Computed values

Q: What does PBEsol+D3(BJ) give for a sheet of As2Se3 [P-3m1] (2 layers)?
A: The electron affinity (EA) is 4.47 eV.

Q: What does DFT-PBEsol give for the (010) monoclinic TiCoScSi2 surface [C2/m] (5.8 Å film)?
A: The WF is 4.16 eV.

Q: What does DFT-PBEsol give for a Co-for-Au substitution in tetragonal TlAuS2 [P4/mbm] (1 in 8) (remark: doubtful: the moment doesn't fit the electron count, so bands are partly filled on this k-mesh)?
A: The net magnetic moment of the simulation cell (spin only) is 1.667 μB and the maximum site-projected spin moment is 1.290 μB.

Task: estimate the DFT-PBEsol result for Ba4Zn2Bi3Sb [Cm].
Answer: ΔEf -0.76 eV/atom

Task: estimate the DFT (r2SCAN) result for the (101) tetragonal Mo2W3Nb surface [P4/mmm] (12.0 Å film).
Answer: DOS near EF (about ±0.2 eV) 0.601 states/eV per atom

Q: What does DFT (r2SCAN) give for the (110) tetragonal Ru4VSc3 surface [P4/mmm] (4.4 Å film)?
A: The average distance from each atom to its closest neighbor is 2.439 Å, the height difference between the highest and lowest nuclei in the film is 3.379 Å and the shortest interatomic distance is 2.319 Å.

Task: estimate the hybrid DFT (HSE06) result for the (101) tetragonal TiHf2Si2 surface [P4/mbm] (11.3 Å film).
Answer: calculated band gap 0.00 eV

Q: What does SCAN+rVV10 give for the (110) orthorhombic TaRb3Se2Po2 surface [Fmm2] (8.5 Å film) (remark: doubtful: it includes the strain energy of another functional's geometry)?
A: The specific surface energy is 0.23 J/m2.

Q: What does hybrid DFT (HSE06) give for a neutral O vacancy (site 2 of 5) in PbBAsO5 [P31] (24-atom cell, from the pure elements) (remark: doubtful: it includes the strain energy of another functional's geometry)?
A: The E_form is 2.53 eV.

Task: estimate the hybrid DFT (HSE06) result for a neutral Ta-on-Ni antisite in TaNiGe [P-62m] (27-atom cell).
Answer: DOS near EF (about ±0.4 eV) 0.391 states/eV per atom

Task: estimate the r²SCAN-L result for orthorhombic Al3CuAgPt [Pmm2].
Answer: DOS near EF (about ±0.4 eV) 0.399 states/eV per atom

Task: estimate the SevenNet-l3i5 (machine-learned potential) result for orthorhombic GaZr3O [Cmcm] (remark: doubtful: it relaxed to a cell whose proportions differ from the given one's by over 8%).
Answer: volume 17.7 A^3/atom

Task: estimate the sX-LDA result for Hf substituting for Y in YPtP [P-6m2] (1 in 12).
Answer: DOS near EF (about ±0.4 eV) 0.316 states/eV per atom

Q: What does DFT (r2SCAN) give for the (010) surface of PdIn2 [Fddd] (7.4 Å film)?
A: The specific surface energy is 0.80 J/m2.

Task: estimate the DFT-PBEsol result for monoclinic Pd2Rb3CsSe4 [Cm].
Answer: hole eff. mass (directional harmonic avg.) 1.233 m_0, polycrystalline shear modulus in the Voigt-Reuss-Hill approximation 13.16 GPa, Hill Young's modulus EH 34.32 GPa, Γ-point frequency of the computational cell's topmost phonon branch 235.1 cm-1, enthalpy of mixing ΔH_mix from the Immm end members Rb2PdSe2 and Cs2PdSe2 3.605 meV/atom and polycrystalline Poisson's ratio ν (Hill average) 0.304

Q: What does DFT (LDA) give for HfZrCl4Br4 [P2] (remark: doubtful)?
A: The electron band mass is 3.06 m_0.

Q: What does HISS+SOC give for the (100) monoclinic Sn2SrCs2S4 surface [C2/m] (7.9 Å film)?
A: The electron affinity (EA) is 2.74 eV.

Q: What does DFT (r2SCAN) give for orthorhombic MoRe2Ti5 [Pmm2]?
A: The average distance from Re to its 8 nearest neighbors is 2.677 Å.

Task: estimate the PET-MAD-S 1.6 (machine-learned potential) result for a neutral Cu-on-Sc antisite (14-fold site) in Sc4Rh3Cu [P4/mmm] (32-atom cell, from the pure elements).
Answer: E_form 1.53 eV

Task: estimate the r²SCAN+SOC result for hexagonal Pb3Sn5Ru [P-62m].
Answer: DOS near EF (about ±0.4 eV) 0.543 states/eV per atom

Q: What does PET-MAD-S 1.6+D3(BJ) (machine-learned potential) give for cubic radium fluoride (RaF2) [Fm-3m]?
A: The ΔEf is -4.10 eV/atom.

Q: What does hybrid DFT (HSE06) give for a neutral vacancy on the Sb sublattice in trigonal Pt2La2SbP [P3m1] (24-atom cell)?
A: The DOS near EF (about ±0.4 eV) is 0.380 states/eV per atom.

Q: What does DFT (r2SCAN) give for Ga substituting for Sn (site 4 of 6) in Sn6Ge5Si [P3m1] (1 in 24)?
A: The unit-cell parameter a is 4.279 Å, the lattice parameter c is 21.44 Å, the ⟨dNN⟩ (dopant site, 4-fold coordination) is 2.557 Å and the atomic volume change ΔΩ/Ω0 is -1.147 %.

Q: What does MS-B86bl give for a neutral Mo-on-Hf antisite in monoclinic Mo2TiHfN2 [Pm] (24-atom cell, from the pure elements) (remark: doubtful: it includes the strain energy of another functional's geometry)?
A: The E_form is 1.75 eV.